DFT results

C18H16N2O4 [P-1] was studied in rVV10 (remark: doubtful), where its directionally averaged hole effective mass (harmonic mean) equals 4.432 m_0. Cd2Mg5S7 [R3m] was studied in PBEsol, where its directionally averaged hole effective mass (harmonic mean) equals 0.615 m_0. Within r²SCAN, PbTiO3 [Amm2] is found to have a directionally averaged hole effective mass (harmonic mean) of 0.495 m_0. Within HISS, C16H16N2S4 [P-1, No. 2] (remark: doubtful) is found to have a directionally averaged hole effective mass (harmonic mean) of 3.162 m_0. Within r²SCAN, PbCdSe2 [I-42d, No. 122] is found to have a directionally averaged hole effective mass (harmonic mean) of 1.033 m_0. Within rVV10, C4H5N3O2 [P1, No. 1] (+1.5% [100] uniaxial strain) is found to have a directionally averaged hole effective mass (harmonic mean) of 1.466 m_0. α-BeI2 [Ibam] was studied in LDA+SOC, where its directionally averaged hole effective mass (harmonic mean) equals 0.648 m_0. LaGdH2I4 [C2/m] was studied in HSE06+D3(BJ), where its directionally averaged hole effective mass (harmonic mean) equals 1.163 m_0 and its maximum local spin moment equals 6.973 μB.